GGA-PBEsol predicts that Mo at the coincidence boundary between Ru (0001) and WC-prototype TaN (0001) terminated by N (one solute atom per 1.01 nm², matched at 16:13 surface cells, rotated by 13.9°, TaN strained by 2.2% and 2.2%) (remark: the same calculation in r2SCAN missed its lab check; an idealized interface, with no sites tried inside the TaN; the fracture surfaces are metastable) has a Rice-Wang change in the work of separation per solute atom (negative if embrittling) (solute on the TaN fracture surface) of 0.29 eV.
r2SCAN ΔSCF on r2SCAN+rVV10 geometries predicts that a surface Hf atom (bonded to 6 O, and to Cl of the adsorbate; 3.1 Å below the adsorbate-free surface's top heavy atom) beside the adsorbed product of the step O-H* + TaCl5 → O-TaCl4* + HCl on amorphous HfO2 surface at a coverage of 6.7 OH per nm² (coverage 0.84 per nm²) (remark: its lab check passed, but had no case like this; one small patch, and a learned potential made the glass; the product may have lower forms; less sure for a transition metal in a compound) has a core-level Hf 4f7/2 binding-energy shift (relative to the substrate's own line) of 0.54 eV, an initial-state part of the Hf 4f7/2 shift (relative to the substrate's own line) of 0.51 eV and a final-state (screening) part of the Hf 4f7/2 shift (relative to the substrate's own line) of 0.03 eV.
r2SCAN-D4//ωB97X-D3(BJ) gives the reactant complex of the gas-phase reaction Mo((CH3)3CN)2(N(CH3)2)2 + SiH3OH → Mo((CH3)3CNH)((CH3)3CN)(N(CH3)2)2(OSiH3) (singlet; second reactant: a molecular model of a lone silanol, in its smallest model; surface modeled: silica) (remark: not checked against measurements) an enthalpy at 298 K relative to the separated reactants of -37.8 kJ/mol.
GGA-PBEsol gives the band of the Si-H stretch of SiH bonded to three Si (2 modes per cell) at the reacting site before the step Br* + H* → HBr(g) (at two bonded surface atoms (Ge-Br and Ge-H)) on otherwise hydrogen-covered silicon (110) face (1.3 nm² cell) (remark: not checked against measurements) an infrared intensity (per cell, field normal to the surface) of 7.7 km/mol.
CCSD(T)//ωB97X-D3(BJ) gives the gas-phase dissociative electron attachment e⁻ + Sb(NHMe)3 → Sb(NHMe)2 + NHMe⁻ (remark: not checked against measurements) a thermochemical threshold energy at 0 K of 2.24 eV.
harmonic transition-state theory on r2SCAN+rVV10//rev-vdW-DF2 gives the bond-breaking step that turns adsorbed SiFN(CH3)2 into adsorbed SiN(CH3)2 plus fluorine adatom on Co/Si-terminated CoSi2(110) (remark: the same calculation in rev-vdW-DF2 missed its lab check on barriers; the surface itself rearranges) a log10 of the forward rate constant in s⁻¹ (200 °C) of 6.8, a log10 of the forward rate constant in s⁻¹ (300 °C) of 8.2 and a log10 of the forward rate constant in s⁻¹ (400 °C) of 9.2.
r2SCAN meta-GGA predicts that Mn substituting for Ni at the Σ7 (321)[-111] symmetric tilt grain boundary in CsCl-type NiAl (one solute atom per 0.92 nm²) (remark: not checked against measurements) has a Rice-Wang change in the work of separation per solute atom (negative if embrittling) (solute at its most stable site on either fracture surface) of -0.15 eV, a change in the work of separation per area (solute at its most stable site on either fracture surface) of -0.03 J/m² and a free-surface segregation energy from a substitutional site in bulk NiAl (negative if bound) (solute at its most stable site on either fracture surface) of -0.70 eV.
RPBE//rev-vdW-DF2 gives surface AlH(CH3)2 splitting into AlH(CH3) and CH3, all adsorbed, on Al/Ir-terminated IrAl(110) precovered with 2.9 PF3 per nm² (1.02 nm² cell) (remark: the layer rearranges into a higher form than its reference, and a lower one may exist) an energy of the transition state relative to the gas-phase reactant of -1.00 eV.
r2SCAN+rVV10 on rev-vdW-DF2 geometries predicts that an ordered monolayer of the carboxylic acid C7H6O2 (R-COOH → RCOO* + ½ H2, R = phenyl) on bare RuAl(110) (3.99 molecules per nm², 2 per cell) (remark: this kind of calculation missed its lab check; r2SCAN+rVV10's magnetism here may be an artefact; such changes were mostly too negative) has a change in work function on coating of -1.58 eV.
r2SCAN+rVV10 on rev-vdW-DF2 geometries predicts that an ordered monolayer of the amine C10H6F17N (R-NH2 → RNH2*, R = 1H,1H,2H,2H-perfluorodecyl) on clean Ta(110) single-crystal surface (3.72 molecules per nm², 2 per cell) (remark: not checked against measurements) has a reaction energy per molecule (from the uncoated surface and the gas, negative if favourable) of -1.97 eV and a work function of the uncoated surface of 5.01 eV.
r2SCAN+rVV10 predicts that the TiN/o-Hf0.5Zr0.5O2/TiN stack in short circuit ((001)-oriented Pca2_1 film, Ti-terminated (111) electrodes) (8 cation planes thick, ordered alloy, rock-salt TiN strained to fit the film, abrupt single-domain model, polarization counted from cubic fluorite, with Zr in place of all the outermost cations at its top interface) (remark: not checked against measurements) has an energy difference between the polarities (polarized up minus down) of 0.07 J/m² and a voltage on the top electrode that makes both polarities equally stable (to first order) of -0.07 V.
r2SCAN meta-GGA gives a Zn atom (bonded to 4 O; 3.17 Å from the defect) at an O vacancy holding one H (charge -1; as H on metal; the missing O was bonded to 1 In and 2 Zn; nearest metals Zn at 1.8 Å, Zn at 2.0 Å, In at 2.1 Å, In at 3.3 Å and Ga at 3.4 Å) in amorphous phase of In-Ga-Zn-O with 3:1:2 cation stoichiometry (remark: not checked against measurements; a learned potential made the glass; it may ionize in a larger cell; metals trap two of the electrons, and in HSE06 such forms are almost never as stable as charge +1; without the cell's charged background, about 0.2 eV higher per unit of positive charge; with the core hole its sign may differ) an initial-state Zn 1s binding-energy shift (relative to its element's mean in the defect-free film) of 0.07 eV and an initial-state Zn 1s binding-energy shift (relative to the same atom without the defect) of 0.03 eV.
r2SCAN ΔSCF on r2SCAN+rVV10 geometries predicts that a C atom (bonded to 3 H and C; one of 6 alike) of intact adsorbed Mo(NtBu)2(NMe2)2 on amorphous Al2O3 surface at a coverage of 7.2 OH per nm² (coverage 0.45 per nm²) (remark: its lab check passed, but had no case like this; one small patch, and a learned potential made the glass; the surface is metastable, as it has a lower form; at best metastable, as a reacted form is lower; a bond of the surface opens) has a core-level C 1s binding energy (from the vacuum level of the adsorbate-free surface, calibrated to one measured line) of 290.22 eV.
r2SCAN with half a core hole predicts that an O atom (of a hydroxyl; neighbours Zn at 2.07 Å (which has 4 O), In at 2.12 Å (5 O); H at 0.974 Å; 0.97 Å from the defect) at interstitial H (charge +1; as a hydroxyl; nearest metals Zn at 2.4 Å, Zn at 2.5 Å, In at 2.6 Å, Ga at 2.6 Å and In at 2.7 Å) in amorphous phase of In-Ga-Zn-O with 1:3:2 cation stoichiometry (1 eV broadening, energy scale calibrated to ZnO's measured peak) (remark: such values missed their lab check; a learned potential made the glass) has an onset of the O K-edge absorption (where the cross-section reaches 0.25 Mb) of 533.27 eV, a centroid of the O K-edge absorption (over 528 to 548 eV) of 539.58 eV and a peak energy of the O K-edge absorption (the only peak) of 539.0 eV.
r2SCAN meta-GGA gives the (C_S + Re_Mo) complex in 2H-MoS2 (space group P6_3/mmc) (2H polytype, at the measured lattice, charge +1, Cs symmetry, local vibrational mode: the highest of 3) an isotope shift of the harmonic wavenumber (¹³C in place of ¹²C at the defect's C) of -23.3 cm-1.
DD-r2SCAN predicts that Sc_Zn in zinc-blende SeZn (space group F-43m) (in its lowest form at each charge) (remark: not checked against measurements) has a relaxation volume (charge +1, Fermi level at the valence band top) of 14.6 Å³, a relaxation volume (charge +1, Fermi level at the conduction band bottom) of 25.8 Å³, a slope of the formation energy with tensile biaxial strain in the (001) plane (charge +1, Fermi level at the valence band top) of -50 meV/% and a slope of the formation energy with tensile strain under uniaxial stress along [110] (charge +1, Fermi level at the valence band top) of -25 meV/%.